{"formula": "diamond (C)", "case": "Hg(C) defect, charge 0, spin 1, about C2v symmetry, nucleus: C with 4 C at 1.52 to 1.55 Å, 2.28 Å from the atom with the most spin, mean of 6 alike", "xc": "DFT-HSE06", "principal ¹³C hyperfine value (smallest in size) [MHz]": 14.0, "principal ¹³C hyperfine value (middle in size) [MHz]": 14.1, "principal ¹³C hyperfine value (largest in size) [MHz]": 20.8, "core-polarization part of the isotropic ¹³C hyperfine coupling [MHz]": -1.98}